First-principles data

a-InGaZnO<sub>4</sub> (low density, 4.75 g/cc), O atom (bonded to 1 In and 2 Ga; 2.88 Å from the defect) at an O vacancy holding one H (charge -1; as H on metal; the missing O was bonded to 2 Ga and 1 Zn; nearest metals Zn at 1.7 Å, Ga at 1.7 Å, Ga at 2.9 Å, Ga at 3.5 Å and In at 3.8 Å) by HSE06 on r²SCAN geometries (remark: such values missed their lab check; a learned potential made the glass; metals trap two of the electrons, and in HSE06 such forms are almost never as stable as charge +1) -> ¹⁷O C_Q 5.94 MHz